Calculated properties

zirconium trialuminide (C2/m), neutral vacant zirconium site, in the aluminum-rich limit, using a cell of 32 atoms; DFT-LDA (remark: doubtful: it includes the strain energy of another functional's geometry); formation enthalpy 1.08 eV
MAX-phase AlTi₂N, neutral vacant titanium site, 32-atom cell, chemical potentials of the pure elements; DFT (PBE) (remark: doubtful: it includes the strain energy of another functional's geometry); formation enthalpy 3.48 eV
ilmenite-type MgGeO3 (R-3), neutral O vacancy, 40-atom cell, from the pure elements; DFT (PBEsol); formation enthalpy 5.05 eV
SnGe₇ (I4̄2m), neutral tin on the germanium site (site 2 of 3), in the tin-rich limit, using a cell of 32 atoms; revPBE (remark: doubtful: it includes the strain energy of another functional's geometry); formation enthalpy 0.44 eV
SnGe₂SiO₈ (P2), neutral vacant oxygen site (site 4 of 4), 24-atom cell, chemical potentials of the pure elements; DFT (PBEsol); formation enthalpy 4.00 eV
NbTiHf₂N₄ (Pmmm), neutral niobium on the titanium site, 32-atom cell, chemical potentials of the pure elements; DFT (PBEsol); formation enthalpy 1.36 eV
WTaS₂Se₂ (P3m1), neutral vacant selenium site (next to 3 Ta), 24-atom cell, chemical potentials of the pure elements; r²SCAN+rVV10; formation enthalpy 2.42 eV
indium(III) nitride (F4̄3m), neutral vacant nitrogen site, in the nitrogen-rich limit, using a cell of 32 atoms; r²SCAN+D4 (remark: doubtful: it includes the strain energy of another functional's geometry); formation enthalpy 1.88 eV
ZnNaAs (P4/nmm), neutral interstitial oxygen atom, 24-atom cell, chemical potentials of the pure elements; SevenNet-l3i5 (machine-learned potential); formation enthalpy -1.53 eV
Cd₄S₃Se (Pmm2), neutral vacant cadmium site (next to 4 S), 32-atom cell, chemical potentials of the pure elements; AM05 (remark: doubtful: it includes the strain energy of another functional's geometry); formation enthalpy 3.96 eV
WMoSe4 (P-6m2), neutral Se vacancy (next to 3 Mo), under -1.6% of biaxial strain in the (0001) plane, 24-atom cell, from the pure elements; PBE+D3(BJ); formation enthalpy 2.94 eV
CaKCO₃F (P6̄m2), neutral calcium interstitial, 28-atom cell, chemical potentials of the pure elements; SevenNet-l3i5+D3(BJ) (machine-learned potential); formation enthalpy 1.08 eV
AlNaSi (P4/nmm), neutral interstitial oxygen atom, 24-atom cell, chemical potentials of the pure elements; SevenNet-0 (machine-learned potential); formation enthalpy -3.46 eV
cadmium metaarsenate (P3̄1m), neutral vacant arsenic site, 27-atom cell, chemical potentials of the pure elements; r²SCAN+rVV10 (remark: doubtful: it includes the strain energy of another functional's geometry); formation enthalpy 12.08 eV
Sn₂S₂SeTe (P3m1), neutral selenium on the sulfur site (site 1 of 4), 36-atom cell, chemical potentials of the pure elements; SevenNet-l3i5 (machine-learned potential) (remark: doubtful: it includes the strain energy of another functional's geometry); formation enthalpy 0.08 eV
ZrMg₂O₄ (Imma), neutral vacant zirconium site, 28-atom cell, chemical potentials of the pure elements; DFT (r2SCAN) (remark: doubtful: it includes the strain energy of another functional's geometry); formation enthalpy 16.06 eV
MnLiAs (P4/nmm), neutral manganese on the arsenic site, 24-atom cell, chemical potentials of the pure elements; DFT (r2SCAN) (remark: doubtful: it includes the strain energy of another functional's geometry); formation enthalpy 6.82 eV
SnGe₂SSe₂ (P3m1), neutral selenium on the sulfur site, 24-atom cell, chemical potentials of the pure elements; DFT (PBEsol); formation enthalpy 0.08 eV
AlIn₅N₆ (P3m1), neutral interstitial lithium atom, 36-atom cell, chemical potentials of the pure elements; PW91 (remark: doubtful: it includes the strain energy of another functional's geometry); formation enthalpy 0.39 eV
CuGaI4 (I-4), neutral Ga-on-Cu antisite, 30-atom cell, from the pure elements; PBEsol+D3(BJ) (remark: doubtful: it includes the strain energy of another functional's geometry); formation enthalpy -0.11 eV
GeSi₅N₈ (Pm), neutral silicon interstitial, 28-atom cell, chemical potentials of the pure elements; PET-OMat-S (machine-learned potential); formation enthalpy 3.01 eV
ScYSi₂O₇ (C2), neutral vacant silicon site, 33-atom cell, chemical potentials of the pure elements; DFT-LDA (remark: doubtful: it includes the strain energy of another functional's geometry); formation enthalpy 14.23 eV
Si5C3 (Pm), neutral Si vacancy (site 2 of 5), 32-atom cell, Si-rich; LAK (remark: doubtful: it includes the strain energy of another functional's geometry); formation enthalpy 3.18 eV
Ge₅C (I4̄m2), neutral interstitial hydrogen atom, in the germanium-rich limit, using a cell of 30 atoms; SevenNet-l3i5 (machine-learned potential); formation enthalpy -0.26 eV